DFT results

We ran LDA on ordered In0.5Ga0.5As0.5Sb0.5 [Pmm2] (uniaxial strain ∥ [100]: -2.4%) and found that its volume is 28 Å³/atom. We ran GGA-PBEsol on LaCuHf2O6 [P4/mmm] and found that its volume is 13 Å³/atom. When TiCoNi2Al2 [P3m1] is calculated with GGA-PBEsol, the volume is 12 Å³/atom. When AlCl6Cs2Cu [Fm-3m] is calculated with r²SCAN, the volume is 25 Å³/atom.